{"compound": "A15 Ta3Au", "system": "Mo-for-Ta substitution (Mo_Ta), 1 in 24", "method": "PBEsol", "substitution energy [eV]": 0.13}
{"compound": "Ca2Cu4Zn3Al", "space_group": "#115", "method": "r2SCAN", "density of states within about 0.4 eV of the Fermi level [states/eV per atom]": 0.416}
{"compound": "NiCu3(001)", "space_group": "#59", "system": "8.6 Å film", "method": "LDA", "remark": "doubtful: it includes the strain energy of another functional's geometry", "surface energy [J/m²]": 1.98}
{"compound": "Mg3Y3PtPd2(10-10)", "space_group": "#189", "system": "6.3 Å film", "method": "WC", "work function [eV]": 2.65}
{"compound": "Cu4Zn3", "space_group": "#148", "system": "Al-for-Zn substitution (Al_Zn), 8.33% Al", "method": "optB88-vdW", "density of states within about 0.4 eV of the Fermi level [states/eV per atom]": 0.260}
{"compound": "FeCo4Pt6Cu", "space_group": "#25", "method": "EAM (force field)", "volume [Å³ per atom]": 12.9}
{"compound": "corundum-type dititanium trioxide", "space_group": "#167", "method": "r2SCAN", "formation energy [eV per atom]": -3.20, "experiment": "formation enthalpy = -1518 kJ/mol (298 K)"}
{"compound": "H6AlO4I", "space_group": "#15", "system": "S-for-I substitution (S_I), 1 in 4", "method": "HSE06", "computed widest gap near the Fermi level [eV]": 2.868, "computed gap between filled and empty levels [eV]": 2.090, "net spin moment of the cell [μB]": 1, "largest spin moment on one atom [μB]": 0.603}
{"compound": "RbAlSbH", "space_group": "#160", "method": "r2SCAN+SOC", "computed smallest direct gap [eV]": 2.084}
{"compound": "BaRhTeO6", "system": "(11-20) thin film, about 8 Å thick (on the ordered crystal's own axes), with S for the outermost O", "method": "PBEsol", "work function [eV]": 5.43}
{"compound": "Pd4In3Al", "space_group": "#123", "system": "neutral Pd-on-In antisite defect (Pd_In) (next to 1 Al, 5 In and 8 Pd), 32-atom cell", "method": "WC", "density of states within about 0.4 eV of the Fermi level [states/eV per atom]": 0.370}
{"compound": "MgAgP(110)", "space_group": "#216", "system": "4.3 Å film", "method": "HSE06", "computed smallest direct gap [eV]": 1.138}